compound & symmetry & method & result \\
\hline
monoclinic terbium iron boride (Tb$_{4}$Fe$_{3}$B$_{6}$) & C2/m & r²SCAN & elastic constant (C44) 1.9 GPa; elastic constant (C55) 29.9 GPa; elastic constant (C66) 121 GPa; elastic constant (C15) -19.1 GPa; elastic constant (C25) 0.2 GPa; elastic constant (C35) 24.4 GPa \\
tetragonal Cd$_{2}$La$_{2}$SbPO$_{2}$ & P4mm & r2SCAN shifted to the HSE06 gap & refractive index at long wavelengths 3.12; electronic permittivity 9.72; refractive index at 589 nm 3.68; birefringence at long wavelengths 0.027; birefringence at 589 nm 0.081; onset of direct absorption at 1 per μm 1.88 eV \\
hexagonal intermetallic La$_{6}$ZnSn$_{2}$ & P$\bar{6}$2m & r²SCAN & mean Bader charge (La) 0.91 e; mean Bader charge (Zn) -1.56 e; mean Bader charge (Sn) -1.94 e \\
Sr2FeSnO6 & P4/mmm & r2SCAN+U & field gradient Vzz (Sr) 0.20 ×10²¹ V/m²; field gradient's asymmetry (Sr) 0.00; quadrupole coupling size (Sr) 1.49 MHz; highest NQR line (Sr) 0.249 MHz; field gradient Vzz (Fe) -4.83 ×10²¹ V/m²; field gradient's asymmetry (Fe) 0.00 \\
Bi3Sb2Te2 & C2/m & r2SCAN+rVV10 & bulk modulus 39 GPa \\
Y2RuPt & P4/mmm & r²SCAN & field gradient Vzz (Y) -1.71 ×10²¹ V/m²; field gradient's asymmetry (Y) 0.97; field gradient Vzz (Ru) -4.59 ×10²¹ V/m²; field gradient's asymmetry (Ru) 0.00; quadrupole coupling size (Ru) 51.1 MHz; highest NQR line (Ru) 15.3 MHz \\
hexagonal CsIF$_{2}$ & P6$_{3}$/mmc & r²SCAN & distance to the next valence band 0.00 eV \\
MgPtGe & Pnma & r²SCAN & permittivity at 633 nm (ε1) -6.1; permittivity at 633 nm (ε2) 13 \\
hexagonal intermetallic ZrTi$_{5}$ & P$\bar{6}$2m & r²SCAN & wavelength (dip in reflectance) 390 nm; reflectance (dip in reflectance) 53 % \\
Sc2Zn2In & P4/mbm & r²SCAN & colour CIELAB (L*) 78; colour CIELAB (a*) 0.00; colour CIELAB (b*) 8; colour CIELAB (C*) 8 \\
orthorhombic intermetallic CaAuInGa & Cmc2$_{1}$ & r²SCAN & field gradient Vzz (Ca) 1.89 ×10²¹ V/m²; field gradient's asymmetry (Ca) 0.61; quadrupole coupling size (Ca) 1.87 MHz; highest NQR line (Ca) 0.385 MHz; field gradient Vzz (In) 3.70 ×10²¹ V/m²; field gradient's asymmetry (In) 0.85 \\
monoclinic CaTiVP$_{3}$O$_{12}$ & Cc & r2SCAN+U & hole mass (at 5° from the normal to the bc plane) 5.6 m_e; hole mass (along b) 16 m_e; hole mass (at 5° from c) 30 m_e \\
CaAgW2O8 & P-1 & HSE & theoretical least direct gap 1.90 eV; theoretical band gap with spin-orbit coupling 1.64 eV \\
rhombohedral intermetallic DyGa$_{3}$ & R$\bar{3}$m & r²SCAN & unscreened plasma energy of free electrons 3.82 eV; least unscreened plasma energy over polarisations 3.47 eV; lowest plasmon 14.39 eV; plasmonic quality −ε1/ε2 at 633 nm 0.36; sunlight absorbed by an opaque piece 31 %; daylight through a 10 nm film 13 % \\
tetragonal intermetallic Mn$_{2}$Pd$_{9}$Ga & P4/mmm & r²SCAN & states at the Fermi level 0.77 per eV per atom \\
monoclinic zirconium niobium oxide (Zr$_{6}$Nb$_{2}$O$_{17}$) & C2 & r²SCAN & electron mass (along c) 4.2 m_e; electron mass (along b) 17 m_e \\